DFT results

When a thin (001)-oriented layer of AgFeO₂ (thickness: approx. 10 Å, indexing: ordered cell) is calculated with HISS (remark: doubtful: the run may have ended in a false, metastable or unconverged electronic or spin state), the magnetization M is 0.5 μB/atom.

We ran PBEsol on NiCu (space group #12) and found that its magnetization M is 0.1 μB/atom.

When MnRuBi₂P₂ (space group #6) is calculated with r²SCAN, the magnetization M is 0.6 μB/atom.

When a thin (110)-oriented layer of MnPtCuAl (thickness ≈ 11 Å) is calculated with HISS, the magnetization M is 1.1 μB/atom.

We ran r²SCAN on the L12 Fe₃Ni(111) surface (4.0-Å-thick slab) and found that its magnetization M is 2.4 μB/atom.

We ran LDA on K₂MnI₆ (space group #225) and found that its magnetization M is 0.4 μB/atom.

When the LiRaFeF₆(112̄0) surface (space group #149) (10.6-Å-thick slab) is calculated with HSE06, the magnetization M is 0.6 μB/atom.

We ran LDA on CoNiCu₂ (space group #160) and found that its magnetization M is 0.5 μB/atom.